amorphous oxide with a metal composition of In:Ga:Zn = 3:1:2, O atom (bonded to 3 In and 1 Zn; 3.24 Å from the defect) at interstitial H (charge -1; as H on metal; nearest metals In at 1.7 Å, Ga at 1.9 Å, Zn at 2.9 Å, Ga at 3.0 Å and Ga at 3.2 Å)
functional: DFT (r2SCAN)
remark: not checked against measurements; a learned potential made the glass; usually not the lowest form at this charge; without the cell's charged background, about 0.2 eV higher per unit of positive charge; with the core hole its sign may differ
initial-state O 1s core-level shift (CLS) from the mean O binding energy in the defect-free film: 0.17 eV
initial-state O 1s core-level shift (CLS) from the same atom's binding energy in the pristine structure: -0.06 eV

amorphous oxide with a metal composition of In:Ga:Zn = 1:1:2, O atom (bonded to 1 Ga and 2 Zn; to 1 In, 1 Ga and 2 Zn without the defect; 3.17 Å from the defect) at interstitial H (charge +1; as a hydroxyl; nearest metals Zn at 2.3 Å, In at 2.6 Å, In at 2.8 Å, Ga at 2.8 Å and Zn at 3.3 Å)
functional: DFT (r2SCAN)
remark: not checked against measurements; a learned potential made the glass; without the cell's charged background, about 0.2 eV higher per unit of positive charge; with the core hole its sign may differ
initial-state O 1s core-level shift (CLS) from the mean O binding energy in the defect-free film: 0.20 eV
initial-state O 1s core-level shift (CLS) from the same atom's binding energy in the pristine structure: -0.07 eV

amorphous In-Ga-Zn oxide (In:Ga:Zn = 2:2:1), O atom (bonded to 1 In, 1 Ga and 2 Zn; 3.81 Å from the defect) at interstitial H (charge -1; as H on metal; nearest metals Ga at 1.7 Å, Zn at 1.8 Å, Zn at 2.7 Å, Ga at 3.0 Å and Ga at 3.1 Å)
functional: DFT (r2SCAN)
remark: not checked against measurements; a learned potential made the glass; usually not the lowest form at this charge; without the cell's charged background, about 0.2 eV higher per unit of positive charge; with the core hole its sign may differ
initial-state O 1s core-level shift (CLS) from the mean O binding energy in the defect-free film: 0.13 eV
initial-state O 1s core-level shift (CLS) from the same atom's binding energy in the pristine structure: -0.13 eV

amorphous oxide with a metal composition of In:Ga:Zn = 1:4:1, O atom (bonded to 2 In, 1 Ga and 1 Zn; to 2 In and 1 Ga without the defect; 3.36 Å from the defect) at interstitial H (charge -1; as a hydroxyl; nearest metals Ga at 2.4 Å, Ga at 2.5 Å, In at 2.6 Å, Ga at 2.7 Å and In at 2.9 Å)
functional: DFT (r2SCAN)
remark: not checked against measurements; a learned potential made the glass; metals trap two of the electrons, and in HSE06 such forms are almost never as stable as charge +1; includes a lasting rearrangement of the glass; without the cell's charged background, about 0.2 eV higher per unit of positive charge; with the core hole its sign may differ
initial-state O 1s core-level shift (CLS) from the mean O binding energy in the defect-free film: 0.09 eV
initial-state O 1s core-level shift (CLS) from the same atom's binding energy in the pristine structure: -0.03 eV

low-density amorphous InGaZnO4 (5.24 g/cm³), O atom (bonded to 1 In, 2 Ga and 1 Zn; to 1 In and 2 Ga without the defect; 3.89 Å from the defect) at interstitial H (charge +1; as a hydroxyl; nearest metals Ga at 2.3 Å, Zn at 2.6 Å, Zn at 2.8 Å, Ga at 3.3 Å and In at 3.5 Å)
functional: DFT (r2SCAN)
remark: not checked against measurements; a learned potential made the glass; without the cell's charged background, about 0.2 eV higher per unit of positive charge; with the core hole its sign may differ
initial-state O 1s core-level shift (CLS) from the mean O binding energy in the defect-free film: -0.26 eV
initial-state O 1s core-level shift (CLS) from the same atom's binding energy in the pristine structure: 0.32 eV

amorphous oxide with a metal composition of In:Ga:Zn = 3:1:1, O atom (bonded to 2 In, 1 Ga and 1 Zn; 2.89 Å from the defect) at interstitial H (charge -1; as H on metal; nearest metals Zn at 1.7 Å, In at 1.9 Å, In at 3.0 Å, In at 3.3 Å and Ga at 3.4 Å)
functional: DFT (r2SCAN)
remark: not checked against measurements; a learned potential made the glass; usually not the lowest form at this charge; without the cell's charged background, about 0.2 eV higher per unit of positive charge; with the core hole its sign may differ
initial-state O 1s core-level shift (CLS) from the mean O binding energy in the defect-free film: 0.44 eV
initial-state O 1s core-level shift (CLS) from the same atom's binding energy in the pristine structure: 0.01 eV

amorphous In-Ga-O with In:Ga = 1:1, O atom (bonded to 3 Ga; 2.54 Å from the defect) at an O vacancy (charge +2; the missing O was bonded to 2 In and 1 Ga; nearest metals In at 2.2 Å, In at 2.2 Å, Ga at 2.3 Å, Ga at 3.5 Å and Ga at 3.5 Å)
functional: DFT (r2SCAN)
remark: not checked against measurements; a learned potential made the glass; without the cell's charged background, about 0.2 eV higher per unit of positive charge; with the core hole its sign may differ
initial-state O 1s core-level shift (CLS) from the mean O binding energy in the defect-free film: 1.14 eV
initial-state O 1s core-level shift (CLS) from the same atom's binding energy in the pristine structure: 0.67 eV

amorphous In-Ga-O with In:Ga = 1:2, O atom (bonded to 1 In and 2 Ga; 3.30 Å from the defect) at an O vacancy (charge +2; the missing O was bonded to 4 Ga; nearest metals Ga at 2.1 Å, Ga at 2.1 Å, Ga at 2.1 Å, Ga at 2.2 Å and Ga at 3.3 Å)
functional: DFT (r2SCAN)
remark: not checked against measurements; a learned potential made the glass; without the cell's charged background, about 0.2 eV higher per unit of positive charge; with the core hole its sign may differ
initial-state O 1s core-level shift (CLS) from the mean O binding energy in the defect-free film: -0.31 eV
initial-state O 1s core-level shift (CLS) from the same atom's binding energy in the pristine structure: -0.14 eV

amorphous oxide with a metal composition of In:Ga:Zn = 1:1:4, O atom (bonded to 1 In, 1 Ga and 1 Zn; to 1 In, 1 Ga and 2 Zn without the defect; 3.41 Å from the defect) at interstitial H (charge -1; as H on metal; nearest metals Zn at 1.7 Å, In at 1.9 Å, Zn at 2.5 Å, In at 2.9 Å and Zn at 3.2 Å)
functional: DFT (r2SCAN)
remark: not checked against measurements; a learned potential made the glass; usually not the lowest form at this charge; without the cell's charged background, about 0.2 eV higher per unit of positive charge; with the core hole its sign may differ
initial-state O 1s core-level shift (CLS) from the mean O binding energy in the defect-free film: 0.16 eV
initial-state O 1s core-level shift (CLS) from the same atom's binding energy in the pristine structure: 0.20 eV

amorphous In-Zn-O with In:Zn = 2:1, O atom (bonded to 3 In; 2.95 Å from the defect) at an O vacancy holding one H (charge +1; as H on metal; the missing O was bonded to 3 In; nearest metals In at 2.0 Å, In at 2.1 Å, In at 2.8 Å, In at 3.3 Å and In at 3.7 Å)
functional: DFT (r2SCAN)
remark: not checked against measurements; a learned potential made the glass; without the cell's charged background, about 0.2 eV higher per unit of positive charge; with the core hole its sign may differ
initial-state O 1s core-level shift (CLS) from the mean O binding energy in the defect-free film: -0.41 eV
initial-state O 1s core-level shift (CLS) from the same atom's binding energy in the pristine structure: -0.01 eV

amorphous oxide with a metal composition of In:Ga:Zn = 2:3:1, O atom (bonded to 1 In, 1 Ga and 1 Zn; 3.46 Å from the defect) at interstitial H (charge -1; as a hydroxyl; nearest metals Zn at 2.5 Å, Ga at 2.6 Å, In at 2.8 Å, In at 2.9 Å and In at 3.0 Å)
functional: DFT (r2SCAN)
remark: not checked against measurements; a learned potential made the glass; metals trap two of the electrons, and in HSE06 such forms are almost never as stable as charge +1; includes a lasting rearrangement of the glass; without the cell's charged background, about 0.2 eV higher per unit of positive charge; with the core hole its sign may differ
initial-state O 1s core-level shift (CLS) from the mean O binding energy in the defect-free film: -0.21 eV
initial-state O 1s core-level shift (CLS) from the same atom's binding energy in the pristine structure: -0.40 eV

amorphous Ga2O3, O atom (bonded to 2 Ga; to 3 Ga without the defect; 3.17 Å from the defect) at an O vacancy (charge 0; the missing O was bonded to 3 Ga; nearest metals Ga at 1.3 Å, Ga at 1.7 Å, Ga at 3.0 Å, Ga at 3.2 Å and Ga at 3.3 Å)
functional: DFT (r2SCAN)
remark: not checked against measurements; a learned potential made the glass; includes a lasting rearrangement of the glass; with the core hole its sign may differ
initial-state O 1s core-level shift (CLS) from the mean O binding energy in the defect-free film: 0.12 eV
initial-state O 1s core-level shift (CLS) from the same atom's binding energy in the pristine structure: 0.13 eV

amorphous In-Ga oxide (In:Ga = 3:1), O atom (bonded to 4 In; 2.85 Å from the defect) at an O vacancy holding one H (charge -1; as H on metal; the missing O was bonded to 3 In and 1 Ga; nearest metals In at 2.0 Å, Ga at 2.1 Å, In at 2.5 Å, In at 3.3 Å and In at 3.6 Å)
functional: DFT (r2SCAN)
remark: not checked against measurements; a learned potential made the glass; it may ionize in a larger cell; metals trap two of the electrons, and in HSE06 such forms are almost never as stable as charge +1; includes a lasting rearrangement of the glass; without the cell's charged background, about 0.2 eV higher per unit of positive charge; with the core hole its sign may differ
initial-state O 1s core-level shift (CLS) from the mean O binding energy in the defect-free film: -0.02 eV
initial-state O 1s core-level shift (CLS) from the same atom's binding energy in the pristine structure: -0.21 eV

amorphous oxide with a metal composition of In:Ga:Zn = 3:2:1, O atom (bonded to 1 In, 1 Ga and 1 Zn; 3.26 Å from the defect) at interstitial H (charge +1; as a hydroxyl; nearest metals Ga at 2.4 Å, Zn at 2.5 Å, Ga at 3.1 Å, In at 3.2 Å and Zn at 3.7 Å)
functional: DFT (r2SCAN)
remark: not checked against measurements; a learned potential made the glass; without the cell's charged background, about 0.2 eV higher per unit of positive charge; with the core hole its sign may differ
initial-state O 1s core-level shift (CLS) from the mean O binding energy in the defect-free film: -0.69 eV
initial-state O 1s core-level shift (CLS) from the same atom's binding energy in the pristine structure: 0.04 eV

amorphous oxide with a metal composition of In:Ga:Zn = 10:1:1, O atom (bonded to 4 In; 3.59 Å from the defect) at an O vacancy holding one H (charge -1; as H on metal; the missing O was bonded to 4 In; nearest metals In at 2.2 Å, In at 2.2 Å, In at 2.2 Å, In at 2.3 Å and In at 3.6 Å)
functional: DFT (r2SCAN)
remark: not checked against measurements; a learned potential made the glass; it may ionize in a larger cell; metals trap two of the electrons, and in HSE06 such forms are almost never as stable as charge +1; without the cell's charged background, about 0.2 eV higher per unit of positive charge; with the core hole its sign may differ
initial-state O 1s core-level shift (CLS) from the mean O binding energy in the defect-free film: 0.09 eV
initial-state O 1s core-level shift (CLS) from the same atom's binding energy in the pristine structure: 0.05 eV

amorphous Ga-Zn-O with Ga:Zn = 1:5, O atom (bonded to 1 Ga and 3 Zn; 2.75 Å from the defect) at interstitial H (charge -1; as H on metal; nearest metals Zn at 1.6 Å, Zn at 2.7 Å, Zn at 2.8 Å, Zn at 3.0 Å and Zn at 3.2 Å)
functional: DFT (r2SCAN)
remark: not checked against measurements; a learned potential made the glass; usually not the lowest form at this charge; includes a lasting rearrangement of the glass; without the cell's charged background, about 0.2 eV higher per unit of positive charge; with the core hole its sign may differ
initial-state O 1s core-level shift (CLS) from the mean O binding energy in the defect-free film: -0.14 eV
initial-state O 1s core-level shift (CLS) from the same atom's binding energy in the pristine structure: -0.06 eV

amorphous In-Ga-Zn oxide (In:Ga:Zn = 4:2:3), O atom (bonded to 3 In and 1 Zn; 2.58 Å from the defect) at interstitial H (charge -1; as H on metal; nearest metals Ga at 1.8 Å, In at 1.8 Å, Zn at 2.5 Å, In at 2.8 Å and Ga at 2.8 Å)
functional: DFT (r2SCAN)
remark: not checked against measurements; a learned potential made the glass; usually not the lowest form at this charge; without the cell's charged background, about 0.2 eV higher per unit of positive charge; with the core hole its sign may differ
initial-state O 1s core-level shift (CLS) from the mean O binding energy in the defect-free film: 0.16 eV
initial-state O 1s core-level shift (CLS) from the same atom's binding energy in the pristine structure: -0.09 eV

amorphous Ga-Zn oxide (Ga:Zn = 2:1), O atom (bonded to 2 Ga and 1 Zn; 3.26 Å from the defect) at an O vacancy holding one H (charge -1; as H on metal; the missing O was bonded to 2 Ga and 2 Zn; nearest metals Ga at 1.1 Å, Ga at 1.7 Å, Zn at 2.5 Å, Ga at 3.2 Å and Zn at 3.4 Å)
functional: DFT (r2SCAN)
remark: not checked against measurements; a learned potential made the glass; metals trap two of the electrons, and in HSE06 such forms are almost never as stable as charge +1; includes a lasting rearrangement of the glass; without the cell's charged background, about 0.2 eV higher per unit of positive charge; with the core hole its sign may differ
initial-state O 1s core-level shift (CLS) from the mean O binding energy in the defect-free film: -0.04 eV
initial-state O 1s core-level shift (CLS) from the same atom's binding energy in the pristine structure: -0.12 eV

amorphous In-Ga-Zn oxide (In:Ga:Zn = 1:3:2), O atom (bonded to 1 In, 1 Ga and 2 Zn; 2.93 Å from the defect) at an O vacancy holding two H (charge +2; as one H on metal and a hydroxyl; the missing O was bonded to 1 Ga and 3 Zn; nearest metals Ga at 1.7 Å, Zn at 2.1 Å, Zn at 2.2 Å, Zn at 2.7 Å and Ga at 3.0 Å)
functional: DFT (r2SCAN)
remark: not checked against measurements; a learned potential made the glass; includes a lasting rearrangement of the glass; without the cell's charged background, about 0.2 eV higher per unit of positive charge; with the core hole its sign may differ
initial-state O 1s core-level shift (CLS) from the mean O binding energy in the defect-free film: 0.02 eV
initial-state O 1s core-level shift (CLS) from the same atom's binding energy in the pristine structure: 0.20 eV

amorphous In-Zn oxide (In:Zn = 5:1), O atom (bonded to 3 In and 1 Zn; 3.80 Å from the defect) at interstitial H (charge +1; as a hydroxyl; nearest metals In at 2.5 Å, In at 2.7 Å, In at 2.8 Å, In at 2.8 Å and In at 2.9 Å)
functional: DFT (r2SCAN)
remark: not checked against measurements; a learned potential made the glass; without the cell's charged background, about 0.2 eV higher per unit of positive charge; with the core hole its sign may differ
initial-state O 1s core-level shift (CLS) from the mean O binding energy in the defect-free film: 0.24 eV
initial-state O 1s core-level shift (CLS) from the same atom's binding energy in the pristine structure: 0.04 eV

amorphous In-Ga-Zn oxide (In:Ga:Zn = 5:1:3), O atom (bonded to 2 In and 1 Ga; 3.84 Å from the defect) at interstitial H (charge -1; as a hydroxyl; nearest metals Ga at 2.4 Å, Ga at 2.5 Å, In at 2.6 Å, Zn at 3.0 Å and In at 3.1 Å)
functional: DFT (r2SCAN)
remark: not checked against measurements; a learned potential made the glass; it may ionize in a larger cell; metals trap two of the electrons, and in HSE06 such forms are almost never as stable as charge +1; includes a lasting rearrangement of the glass; without the cell's charged background, about 0.2 eV higher per unit of positive charge; with the core hole its sign may differ
initial-state O 1s core-level shift (CLS) from the mean O binding energy in the defect-free film: -0.33 eV
initial-state O 1s core-level shift (CLS) from the same atom's binding energy in the pristine structure: -0.04 eV

amorphous In-Zn-O with In:Zn = 1:5, O atom (bonded to 1 In and 3 Zn; 3.79 Å from the defect) at an O vacancy holding two H (charge 0; as two H on metals; the missing O was bonded to 1 In and 3 Zn; nearest metals Zn at 2.0 Å, Zn at 2.1 Å, In at 2.4 Å, Zn at 2.6 Å and Zn at 2.6 Å)
functional: DFT (r2SCAN)
remark: not checked against measurements; a learned potential made the glass; with the core hole its sign may differ
initial-state O 1s core-level shift (CLS) from the mean O binding energy in the defect-free film: 0.52 eV
initial-state O 1s core-level shift (CLS) from the same atom's binding energy in the pristine structure: -0.03 eV

amorphous In-Zn oxide (In:Zn = 1:3), O atom (bonded to 1 In and 3 Zn; 2.62 Å from the defect) at an O vacancy (charge +2; the missing O was bonded to 2 In and 2 Zn; nearest metals In at 2.1 Å, Zn at 2.6 Å, Zn at 2.6 Å, In at 2.7 Å and Zn at 3.2 Å)
functional: DFT (r2SCAN)
remark: not checked against measurements; a learned potential made the glass; includes a lasting rearrangement of the glass; without the cell's charged background, about 0.2 eV higher per unit of positive charge; with the core hole its sign may differ
initial-state O 1s core-level shift (CLS) from the mean O binding energy in the defect-free film: 0.26 eV
initial-state O 1s core-level shift (CLS) from the same atom's binding energy in the pristine structure: 0.09 eV

amorphous Ga-Zn-O with Ga:Zn = 1:2, interstitial H (charge +1)
functional: DFT (r2SCAN)
remark: not checked against measurements; a learned potential made the glass; without the cell's charged background, about 0.2 eV higher per unit of positive charge; with the core hole its sign may differ; most sites include a lasting rearrangement of the glass
O 1s core-level shift ΔEB in the initial-state approximation, averaged over O within 4 Å of the defect excluding hydroxyl groups and referenced to those atoms without the defect (mean value for 8 sites): 0.09 eV
minimum over 8 defect sites of the mean initial-state O 1s core-level binding-energy shift of non-hydroxyl O atoms within 4 Å of the defect, relative to the same atoms without the defect: 0.00 eV
maximum over 8 defect sites of the mean initial-state O 1s core-level binding-energy shift of non-hydroxyl O atoms within 4 Å of the defect, relative to the same atoms without the defect: 0.14 eV